Simulation summary

r2SCAN gives a free-standing 2.18 nm thick (111) film of NiSi2 (Fm-3m) (21 atomic layers, both faces Si-terminated and cut 0.78 Å above the next Ni layer, 300 K, current along [1-21]) (remark: not checked against measurements) a width-normalized ballistic conductance at ΔE_F = -0.2 eV of 12.2 G₀/nm, a width-normalized ballistic conductance at ΔE_F = -0.1 eV of 12.7 G₀/nm, a width-normalized ballistic conductance at ΔE_F = +0.1 eV of 15.2 G₀/nm and a width-normalized ballistic conductance at ΔE_F = +0.2 eV of 15.8 G₀/nm.

PBEsol on rescaled r2SCAN geometries predicts that a freestanding 0.84 nm thick membrane with (10-10) surface orientation, made of molybdenum phosphide (#187) ([1-210] transport at 300 K, asymmetrically terminated film of 6 atomic planes, P-terminated top side decorated with ordered H adatoms at an areal density of 9.7 nm⁻²) (remark: not checked against measurements) has a ballistic conductance per unit width of 6.91 G₀/nm, a ballistic conductance per unit cross-sectional area of 0.641 ×10¹⁵ S/m², a ratio of ballistic conductance per cross-sectional area to that of the bulk of 1.02, a fraction of bulk conductivity at the same constant scattering time of 0.605 and a ballistic conductance normalized to the clean-film value in the same crystallographic direction of 0.869.